Simulation summary

At the hybrid DFT (HSE06) level, rhombohedral Sc2SnSe in R-3m (in the Sc2GeSe lattice) (remark: without LO-TO splitting) shows a highest Γ-point phonon frequency of 280 cm^-1.
At the MACE-MPA-0 (machine-learned potential) level, rhombohedral PbCaS2 in R-3m (remark: without LO-TO splitting) shows a highest Γ-point phonon frequency of 240 cm^-1.
At the DFT (r2SCAN) level, Fe5NiGa2 in I4/mmm (-2% biaxial strain in the (100) plane) (remark: without LO-TO splitting) shows a highest Γ-point phonon frequency of 332 cm^-1.
At the DFT (PBEsol) level, CdCuOS in P4/nmm (-1.5% biaxial strain in the (100) plane) (remark: without LO-TO splitting) shows a highest Γ-point phonon frequency of 593 cm^-1.